Computed values

The reaction Si2Cl6 → Si(SiCl3)Cl2* + Cl* on clean (100) surface of TiN (1.16 nm² cell) was studied in rev-vdW-DF2//r2SCAN+rVV10 (remark: r2SCAN+rVV10 missed its lab check on barriers; a lower path may exist; an unconfirmed saddle), where its ΔE‡ relative to the separated reactants equals -2.60 eV.
Within r²SCAN, an O atom (neighbours Ga at 1.80 Å (which has 4 O), Ga at 1.83 Å (4 O), In at 2.32 Å (4 O); 2.3 Å from the defect) at an O vacancy (charge +1; the missing O was bonded to 1 In and 2 Ga; nearest metals In at 1.2 Å, Ga at 2.6 Å, Ga at 3.1 Å, Ga at 3.3 Å and Zn at 3.4 Å) in non-crystalline In–Ga–Zn oxide with [In]:[Ga]:[Zn] = 1:4:1 (remark: not checked against measurements; a learned potential made the glass; this form is never the stable one in HSE06) is found to have an isotropic component of the ¹⁷O hyperfine tensor of -68.4 MHz, a smallest-magnitude principal component of the oxygen-17 hyperfine interaction of -58.4 MHz, a principal ¹⁷O hyperfine coupling constant of intermediate magnitude of -58.5 MHz and a ¹⁷O hyperfine tensor eigenvalue of greatest magnitude of -88.2 MHz.
the CsCl-type RuAl Σ3 (112)[1-10] symmetric tilt boundary with Mg replacing Al (1.15 solute atoms per nm²) was studied in r2SCAN + Landauer transport (remark: this method missed its lab check on pure metals' clean boundaries; may not be converged), where its increase in resistance-area product over the clean boundary equals 0.022 fΩ m², its areal resistance equals 0.677 fΩ m², its average probability of electron reflection equals 48.0 % and its Landauer G/A equals 0.7086 ×10¹⁵ S/m².
Interstitial Mo in zinc-blende GaSb (F-43m) was studied in r2SCAN+rVV10 (remark: the spin is unsure; a lower state may be missing), where its number of unpaired electrons (q = +1) equals 1, its number of unpaired electrons (q = 0) equals 0.0 and its local magnetic moment on the Mo atom in charge state +1, within its PAW sphere equals 0.73 μ_B.